Calculated properties

* initially bare monoclinic ZrO2(-111), after adsorbing 5.3 HF per nm², 1.33 nm² cell: r²SCAN+rVV10 (remark: a rebuilt layer, which a real surface needn't reach; from a provisional projection) mean pre-modification ICOHP of the unbroken back bonds to Zr for a lifted surface O atom that binds 2 added H -3.83 eV, mean ICOHP per surviving O–Zr back bond on the modified surface (lifted surface O bonded to 2 of the added H atoms) -3.06 eV